crystal  symmetry  case  functional  remark  result
GaAl2P3  P3m1  -  HSE06  -  calculated largest energy gap near the Fermi level 2.386 eV; calculated E_gap (HOMO-LUMO) 2.386 eV
MnAu3(0001) surface  P6_3/mmc  d_slab = 7.0 Å  r²SCAN  not the ground state; doubtful  average DOS within approximately ±0.2 eV of the Fermi level 0.263 states/eV per atom; spin polarization around the Fermi energy -31.48 %
V4PS8  F-43m  neutral vanadium antisite on the S site (4-fold site), 26-atom supercell  PBEsol  -  average outward displacement of the defect's nearest neighbors -0.017 angstrom; displacement d_max of the most displaced host atom 0.293 angstrom
Ba3ZrRu2O9  P63/mmc  Mo substituting for Ru, 1 in 4  r²SCAN  doubtful  total spin moment m_s of the cell 1.998 Bohr magnetons; maximum local spin moment 0.731 Bohr magnetons
TiMnFeAl  F-43m  -  GAM  doubtful: it includes the strain energy of another functional's geometry  formation enthalpy -0.18 eV/atom
TiHf2NbO8  Pmm2  neutral O vacancy (site 5 of 8), 24-atom cell  HSE06  -  average DOS within approximately ±0.4 eV of the Fermi level 0.132 states/eV per atom
HfZrTiNi4As4  Pm  Ta-on-Ti substitution (Ta_{Ti}), 1/4 substitution  HSE06  -  average DOS within approximately ±0.4 eV of the Fermi level 0.247 states/eV per atom
Pb3SnO6  R-3  In-on-Pb substitution (In_{Pb}) (site 1 of 2), doped with 8.33% indium  B1WC  doubtful  total spin moment m_s of the cell 1 Bohr magnetons
Cu2TlAlS4  I-4  -  HSE06  -  V/N 20.4 Å³ per atom
Ca3Al2O6  I4/mmm  Se-on-O substitution (Se_{O}) (next to 1 Al), 1/30 substitution  PBEsol+D3  doubtful: it includes the strain energy of another functional's geometry  ΔE_sub 4.40 eV
Pd2Ni6N  -  slab model of the (111) surface, film thickness ~8 Å, plane indexed on the ordered lattice, Co replacing the outermost Ni atoms  PBEsol  -  work function Φ 5.24 eV
In4GaAlN6  P3  neutral O interstitial (O_{i}), 36-atom supercell  vdW-DF-cx  -  calculated largest energy gap near the Fermi level 0.559 eV; calculated E_gap (HOMO-LUMO) 0.559 eV